compound, symmetry, case, method, yellowness b*, chroma C*, share of sunlight that a flat surface absorbs [%], transmittance of daylight through a film 10 nm thick [%], width of the hyperbolic range of photon energy [eV], contrast of the reflectance between polarisations at 1550 nm [points]
NaBa2Cu3As3, P-62m, "wavelength: 1550, thickness: 10", r²SCAN, 12, 18, 61, 34, 0.46, 46